Calculated properties

- CsBiO2 in R-3: HSE06 hybrid DFT computed smallest direct gap 3.35 eV
- Mg8WO4(SO4)7 in Cmm2: r²SCAN0 computed band gap 7.96 eV
- Pd4SnSb3 in Imm2, (100) slab: r2SCAN meta-GGA E_surf 0.88 J m-2
- CaN2 in I4/mmm: r2SCAN meta-GGA max. atomic moment 0.25 μ_B, net magnetization 0.00 T, magnetic energy difference ΔE = E_other − E_FM (lowest-energy other order) -43 meV per magnetic atom
- ScV2C2 in R-3m: r2SCAN meta-GGA V/N 11.5 Å³/atom
- ZrIr2Pt in P4/mmm, (110) slab: r2SCAN meta-GGA E_surf 2.78 J m-2
- Mg7HfSn7GeF48 in R3, gap: HSE06, wavelength: 589, thickness: 500: r²SCAN with independent particles and HSE06's gap, at 589 nm index of refraction at λ = 589 nm (if hν is below the direct bandgap) 1.46, birefringence Δn at 589 nm for a photon energy below the direct gap 0.002
- MgTi3O7 in P-1: r2SCAN meta-GGA V/N 10.4 Å³/atom